HSE06 predicts that SiO2 (Pmma) has an a of 5.236 Å, a b-axis length of 7.497 Å and a unit cell dimension c of 8.087 Å.
r2SCAN gives an As-for-Se substitution (next to 3 K, 2 Sr and 1 Th) in monoclinic K₂SrThSe₄ (P2/m) (substitution level 1/16) an a of 7.700 Å, a b-axis length of 4.402 Å, a unit cell dimension c of 8.045 Å, a mean distance between the dopant and its 6 nearest neighbours of 3.233 Å and a volume change per atom of 0.518 %.
r2SCAN predicts that a W-for-Mo substitution in monoclinic Sn₂Mo₂S₇Te (Cm) (substitution level 1/6) has an a of 12.90 Å, a b-axis length of 6.991 Å, a unit cell dimension c of 7.542 Å, a mean distance between the dopant and its 7 nearest neighbours of 2.537 Å and a volume change per atom of 0.264 %.
r2SCAN gives rhombohedral CoPtGe₄ (R-3m) an a of 4.059 Å and a unit cell dimension c of 20.62 Å.
r2SCAN predicts that hexagonal Y₄ZnN₃ (P6₃/mmc) has an a of 3.477 Å and a unit cell dimension c of 26.28 Å.
r2SCAN gives Pb substituting for In in La2InGe2 (P4/mbm) (1 in 6) an a of 7.731 Å, a unit cell dimension c of 4.454 Å, a mean distance between the dopant and its 4 nearest neighbours of 3.149 Å and a volume change per atom of 0.512 %.
r2SCAN gives a Sr-for-Ca substitution in tetragonal Ca₂MgPd₄Sb₃ (P-4m2) (substitution level 1/8) an a of 4.448 Å, a unit cell dimension c of 11.09 Å, a mean distance between the dopant and its 16 nearest neighbours of 3.496 Å and a volume change per atom of 0.685 %.
r2SCAN gives a Ta-for-W substitution in triclinic CuWO₄ (substitution level 1/4) (remark: not the ground state) an a of 4.712 Å, a b-axis length of 4.905 Å, a unit cell dimension c of 5.857 Å, a mean distance between the dopant and its 6 nearest neighbours of 2.005 Å and a volume change per atom of 0.117 %.